Simulation summary

* Ti3Pt3Ge2Si (Imm2), neutral Ge-on-Ti antisite (site 1 of 2), 36-atom cell, from the pure elements: PBEsol defect formation enthalpy ΔH_f 2.2 eV
* TiRb₂F₅ (Immm, no. 71), (010) surface, t_film = 15.8 Å: r²SCAN magnetization M 0.1 μB per atom
* Rh₅Ir₄ (I4/mmm, no. 139), neutral Rh on the Ir site (Rh_Ir), Rh-rich environment, 27 atoms per supercell: HSE06 (remark: doubtful: it includes the strain energy of another functional's geometry) defect formation enthalpy ΔH_f 0.0 eV
* D023 Ag₃Mg (I4/mmm, no. 139), (100) surface, t_film = 8.1 Å: r²SCAN+rVV10 workfunction 4.0 eV